Task: estimate the r²SCAN+rVV10 result for a free-standing (112) film of 6 cation layers cut from anatase (I41/amd) TiO2 (with 1 × (O replaced by 2 Cl) on each face per 29 Å² cell) (remark: not checked against measurements; these methods wrongly put other TiO2 phases below rutile).
Answer: energy relative to the bulk rutile (P42/mnm) phase and free HCl and H2O at 0 K 192.6 meV per cation and energy of the parent bulk crystal relative to bulk rutile (P42/mnm) -4.3 meV per cation